Simulation summary

r2SCAN run on Ba2TeS4 in P2_1/m, No. 11, point defect P_S (site 1 of 3), 1 in 16 finished: cell parameter a = 7.223 angstrom, cell length b = 6.708 angstrom, c-axis length = 9.093 angstrom, avg. dopant–NN distance = 2.414 angstrom, relative change in volume per atom = 0.632 %
TASK run on HfZrMoIr in F-43m, No. 216 finished: mean density of states in a window of roughly ±0.2 eV centred on E_F = 0.770 states/eV per atom, mean Fermi speed = 4.282 10⁵ m/s
MACE-MPA-0 (machine-learned potential) run on Fe5AlSi4 in P4/mmm, No. 123 (remark: without LO-TO splitting) finished: highest-frequency Γ mode without LO–TO splitting = 364 cm⁻¹
r²SCAN+rVV10 run on Ru2RhAl3 in P4/mmm, No. 123, point defect Au_Rh, 1 in 4 finished: energy of substitution = 1.1 eV
r2SCAN run on MgC2 (110) surface in P4_2/mnm, No. 136, 11.1 Å film finished: CBM depth below vacuum = 3.7 eV
PBEsol+DMFT run on stannite Cu2HgSnTe4, point defect Pd_Hg, 1 in 4 finished: largest local d moment surviving at long times in the paramagnet = 0.022 μB, largest instantaneous d-shell magnetic moment = 0.492 μB
PBEsol run on Ag5Hg4P8Cl5 in C2/m, No. 12, neutral point defect Cu_i, 44-atom cell, from the pure elements finished: defect formation enthalpy ΔH_f = 0.6 eV
HSE06 run on Zr4FeCu3 in P4/mmm, (110) surface, 6.8 Å film finished: mean density of states in a window of roughly ±0.2 eV centred on E_F = 0.548 states/eV per atom, spin polarisation in the vicinity of the Fermi level = 15.32 %, maximum atom-resolved spin moment = 2.355 μB
LDA run on Bi5Se8 in F-43m, (001) surface, 11.9 Å film finished: workfunction = 5.4 eV
PBEsol run on La5Ru2Sn in Fmmm, No. 69, neutral point defect O_i, 32-atom cell, from the pure elements finished: defect formation enthalpy ΔH_f = -5.2 eV
PBEsol run on AuSnSb in P2_13, No. 198, point defect Ge_Sb, 1 in 8 finished: energy of substitution = 0.3 eV
optB86b-vdW run on Sr2CaAu in Pnma, No. 62 (remark: doubtful: it includes the strain energy of another functional's geometry) finished: E_form = -0.5 eV per atom
HSEsol run on ScPoBr in Pmmn, sheet, 1 layer finished: ionization energy = 5.1 eV
r2SCAN run on Ba2ZnSi2O7 in C2/c, No. 15, point defect Rb_Ba, 12.5% Rb finished: total magnetic moment per cell = 1 μB, maximum atom-resolved spin moment = 0.110 μB
PBEsol+DMFT run on MnCo4Ni4 (100) surface in I4/mmm, No. 139, 7.4 Å film finished: largest local d moment surviving at long times in the paramagnet = 3.333 μB, largest instantaneous d-shell magnetic moment = 3.537 μB
r2SCAN run on ThTlTe2Cl in P-1, No. 2, point defect Se_Cl, 1 in 6 finished: cell parameter a = 4.529 angstrom, cell length b = 9.258 angstrom, c-axis length = 9.618 angstrom, avg. dopant–NN distance = 2.726 angstrom, relative change in volume per atom = -0.537 %